DFT results

## baddeleyite-type HfO2, Si–W defect pair (Si(Hf)–W(Hf)), total spin moment of 0 μB in the +2 charge state and 1 μB in the +1 charge state
DD-r2SCAN results
remark: such values missed their lab check
classical (Franck-Condon) emission energy for radiative electron capture at charge +2: 2.11 eV
vertical electron photoionization energy of the defect in charge state +1: 4.02 eV

## tetragonal (P4mm) PbZr0.5Ti0.5O3(001) sandwiched between short-circuited Rh(001) electrodes, 16 cation planes thick, ending in (Zr,Ti)O2 below and PbO above, ordered alloy, fcc Rh strained to fit the film, single domain, polarized toward the top interface, at the interface that the polarization points away from
r2SCAN+rVV10 results
remark: not checked against measurements; the electrode is strained by up to 6.0%
areal density of Ti(film)–Rh(electrode) contacts: 12.6 per nm²
shortest Ti(film)–Rh(electrode) distance: 3.00 Å
average Ti–Rh contact length (Ti in the film, Rh in the electrode): 3.01 Å

## 4H-SiC, Mg–Si defect pair (Mg(Si)–Si(C)), on the quasi-cubic site of C and the quasi-cubic site of Si, net spin 1 μB at charge -1 and 0 μB at charge -2
HSE06 + one-dimensional multiphonon theory results
remark: the pair isn't bound at some charges; depends on where the coupling is taken; such values missed their lab check badly, and real capture can be far faster
direct nonradiative multiphonon electron capture cross section at T = 300 K, initial charge state -1: 1e-19 cm²
direct nonradiative multiphonon electron capture cross section at T = 150 K, initial charge state -1: 2.3e-20 cm²
direct nonradiative multiphonon electron capture cross section at T = 450 K, initial charge state -1: 2.4e-19 cm²
direct multiphonon rate coefficient for electron capture at T = 300 K into the defect with initial charge q = -1: 2e-12 cm³/s
thermal activation energy of σ_n near 300 K, electron capture at q = -1: 0.05 eV

## FeAl (space group No. 221), under uniaxial tension along [110], all other stress components relaxed
r2SCAN results
remark: this method missed its lab check; a lower, probably false magnetic state was set aside; run without spin, though a magnetic state lies lower at the highest stress; in r2SCAN an instability sets in before the peak
ideal tensile strength σ_ideal at the first Cauchy stress maximum: 41.6 GPa
ideal strength normalized by Young's modulus: 0.133

## perovskite CaTiO3 with 4 Ba for Ca and 4 Zr for Ti in 8 formula units, one quasi-random cell, stress-free, space group P1, pseudocubic axes a ≤ b ≤ c
PBEsol results
remark: not checked against measurements; the perovskite cell's tilts and polarity may come from its cation order
max. cell-angle deviation from 90°: 0.1 deg

## product complex (PC) for the abstraction MoCl5(g) + GeH3(g) → MoCl4(g) + GeH3Cl(g), total spin 1
ωB97X-D3(BJ) results
entropy relative to the separated reactants at 298 K and 1 bar: -143.1 J/(mol K)
q_Hirshfeld (first reactant fragment): -0.24 e
net unpaired spin population on the atoms from the first reactant: 1.99

## amorphous HfO2 on amorphous In3GaZn2O8, In atom (bonded to 4 O at 2.17 to 2.31 Å and 1 Zn at 2.65 Å; 1.9 Å from the defect's centre; 1.4 Å into the amorphous In3GaZn2O8 from the interface) at an O vacancy (charge 0; 0.4 Å into the amorphous HfO2 from the interface) in a stack
PBEsol ΔSCF on HSE06 geometries results
remark: atoms' shifts narrowly missed their lab check; one small model of the interface
defect-induced shift in the In 3d binding energy of the same atom: -0.60 eV
initial-state term of ΔE_B(In 3d) relative to the same atom in the defect-free model: -0.24 eV
final-state contribution to the In 3d core-level shift relative to the same atom without the defect: -0.36 eV

## S substituting for Mo at the coincidence interface of tetragonal MoSi2(110) with N-terminated WC-type TaN(0001), one solute atom per 0.71 nm², matched at 4:9 surface cells, rotated by 0.1°, TaN strained by 2.8% and 2.5%
r2SCAN results
remark: not checked against measurements; an idealized interface, with no sites tried inside the TaN; the fracture surfaces are metastable; the host has moments that may be an artifact
solute energy on the TaN fracture surface minus that on a substitutional site in bulk MoSi2: -7.99 eV

## single Cr adatom on clean NiSi(010) (Pnma setting with b as the shortest axis)
RPBE results
remark: the same calculation in r2SCAN+rVV10 missed its lab check on barriers; the adatom is metastable, as it's lower once it enters or rearranges the surface; the thin slab distorts; the surface is metastable, as it has a lower form
adatom migration barrier for hopping in the most favourable direction: 0.842 eV
surface migration energy by the hopping mechanism, second easiest direction: 1.415 eV

## Ag (space group Fm-3m), In-Ni pair (In on Ag's site and Ni on Ag's site), 108-site supercell, 5.03 Å apart, on lattice sites 5.03 Å apart, sharing 2 host neighbours
r2SCAN results
In magnetic moment: 0.00 μB
Ni magnetic moment: 0.00 μB

## (101) surface of α-cristobalite SiO2 with 4.9 Q³ silanols/nm², band of the torsion of CH3 bonded to C (one mode per cell) at the reacting site after the step O-HfCl3* + tBuOH → O-HfCl2(OtBu)* + HCl (earlier: HfCl4 binds at O-H and loses Cl as HCl), simulation cell of 1.6 nm²
rev-vdW-DF2 results
remark: not checked against measurements; the product may have lower forms
IR intensity per cell with the field normal to the surface: 0.1 km/mol

## amorphous indium gallium zinc oxide with an atomic ratio of In:Ga:Zn = 1:3:2, Ga atom (bonded to 5 O; 2.36 Å from the defect) at an O vacancy holding one H (charge +1; as H on metal; the missing O was bonded to 1 Ga and 3 Zn; nearest metals Zn at 1.9 Å, Zn at 1.9 Å, Ga at 2.4 Å, Zn at 3.0 Å and Ga at 3.4 Å)
LAK on r2SCAN geometries results
remark: such values missed their lab check; a learned potential made the glass
gallium-71 quadrupolar coupling C_Q: 28.0 MHz

## h-BN (space group P63/mmc), N on B's site next to interstitial H, at the measured lattice, charge -2, spin 1/2, about C1 symmetry, nucleus: N with 3 B at 1.42 to 1.53 Å, 2.49 Å from the atom with the most spin
DD-PBE0 on HSE06 geometries results
¹⁴N isotropic hyperfine coupling constant: 7.05 MHz
nitrogen-14 anisotropic hyperfine parameter (A∥ − a)/2: 1.10 MHz
¹⁴N quadrupole coupling constant e²qQ/h: -0.57 MHz
spin-up minus spin-down electron count in the atom's Voronoi cell: 0.017 electrons

## gas-phase protonolysis MoOCl3 + (CH3)2NNH2 → MoO(CH3N(CH3)NH)Cl2 + HCl
transition-state theory with Eckart tunneling on PBE0-D3(BJ)//ωB97X-D3(BJ) results
remark: the same calculation in ωB97M-V missed its lab check on rates; overstated, as the saddle lies below the reactants
base-10 logarithm of the limiting high-pressure rate constant k_∞ in cm³ molecule⁻¹ s⁻¹ at 100 °C: -12.2
base-10 logarithm of the limiting high-pressure rate constant k_∞ in cm³ molecule⁻¹ s⁻¹ at 200 °C: -13.0
base-10 logarithm of the limiting high-pressure rate constant k_∞ in cm³ molecule⁻¹ s⁻¹ at 300 °C: -13.5
base-10 logarithm of the limiting high-pressure rate constant k_∞ in cm³ molecule⁻¹ s⁻¹ at 400 °C: -13.8

## AlN, B–Y defect pair (B(Al)–Y(Al)), charge -1, spin 1/2, about Cs symmetry, nucleus: Al with 4 N at 1.88 to 1.92 Å and 1 B at 2.39 Å, 2.39 Å from the atom with the most spin, mean of 2 alike
r2SCAN on HSE06 geometries results
remark: the sign means little, as η is near 1
aluminum-27 nuclear quadrupole coupling eQV_zz/h: 1.89 MHz

## near-interface arsenic vacancy in the HfO2/Ga-terminated GaAs(001) stack, 4.7 Å into the GaAs from interface 1, the upper cation-terminated (001) face of GaAs against HfO2, site bonded to 4 Ga
HSE06 results
remark: one site in one model; this method missed its lab check
isotropic Ga-69 hyperfine coupling constant of the atom with the largest spin density, charge state +2: 675.6 MHz

## one He atom on free-standing monolayer h-BN with a divacancy, at the transition state for passing through
r2SCAN+rVV10 results
hole widening, mean in-plane move of the nearest B atoms away from the penetrating species: 0.13 Å
maximum atomic displacement in the sheet: 0.92 Å
distortion energy of the sheet: 0.44 eV
total magnetic moment: 0.00 μB
max. antiparallel local moment (PAW sphere, absolute value): 0.66 μB
maximum local moment magnitude, PAW-sphere integrated: 0.66 μB

## Pd(111) with 3.8 F/nm² on the terrace, etch step *PdF + *F → PdF2(g) (the Pd is an adatom, and takes F from the terrace), cell area 1.05 nm²
r2SCAN+rVV10 results
remark: not checked against measurements; r2SCAN+rVV10's magnetism here may be an artefact; the open-shell product is less sure; the saddle may be that of another motion
E_a,overall (largest rise from any state to a later one, incl. desorption): 3.34 eV

## aqueous conversion of [Ce(C6H6NO6)(H2O)5] (distorted capped square antiprismatic, doublet, ligand bound by 1 amine N and 3 carboxyl O) to [Ce(C6H6NO6)(H2O)2] (trigonal prismatic, doublet, ligand bound by 1 amine N and 3 carboxyl O), balanced by liquid water; ligand, in any protonation state: nitrilotriacetate
PBE0-D3(BJ)/SMD//B3LYP-D4 with no outer waters results
remark: not checked against measurements
change in standard Gibbs free energy at 25 °C: -6.4 kJ mol⁻¹

## ScF3(100) at its sixfold site, reaction Sc* + 3 F* + 2 H(Me2amd)(g) → Sc vacancy + ScF(Me2amd)2(g) + 2 HF(g) (Me2amd = N,N'-dimethylacetamidinate) at a top Sc atom (originally bonded to 6 F), 1.62 nm² cell
r2SCAN+rVV10 results
remark: this method missed its lab check on which materials etch; includes a rearrangement of the surface; the vacancy's form may be peculiar to r2SCAN+rVV10
overall reaction energy, normalized per atom removed: 4.99 eV

## TiB2 (space group No. 191), decohesion between adjacent (10-11) planes, AlB2 structure type, 1.36 Å gap between the cut planes, B termination on both surfaces
r2SCAN results
remark: not checked against measurements
ideal work of separation to form two surfaces relaxed with (1×1) periodicity: 6.48 J/m2
ideal work of separation W_sep to create two unrelaxed surfaces: 7.01 J/m2
maximum traction under rigid separation: 56.3 GPa
separation δ at maximum traction: 0.52 Å
rigid W_sep per broken bond: 0.79 eV

## GaP, N–O defect pair (N(P)–O(P)), charge 0, spin 1/2, about Cs symmetry, nucleus: P with 4 Ga at 2.36 Å, 6.02 Å from the atom with the most spin, mean of 2 alike
PBEsol on HSE06 geometries results
spin-up minus spin-down electron count in the atom's Voronoi cell: 0.016 electrons

## the reaction NiCl2(g) + 1/2 N2H4(g) → Ni(s) + 1/2 N2(g) + 2 HCl(g)
rev-vdW-DF2 results
remark: this method missed its lab check, putting depositions too far uphill
E_elec(products) − E_elec(reactants): -1.53 eV
Gibbs reaction energy at 200 °C, all gases at 1 bar each: -2.23 eV
Gibbs reaction energy at 300 °C, all gases at 1 bar each: -2.33 eV
Gibbs reaction energy at 400 °C, all gases at 1 bar each: -2.43 eV

## VN (space group No. 187), Cl diffusing interstitially, resting state: Cl_N + kicked-out N
PBEsol on rescaled r2SCAN geometries results
remark: not checked against measurements; the lowest interstitial has a host atom off its site, which may take a high barrier to reach; in the undisturbed crystal it would dissolve less, bind to vacancies much more strongly and perhaps move faster; the small cell strains the interstitial, raising its energy; the small cell strains the saddle, raising its energy; a lower path may have been missed
E_m (3D diffusion, without ZPE): 5.03 eV
migration energy E_m for three-dimensional diffusion including r2SCAN ZPE: 5.01 eV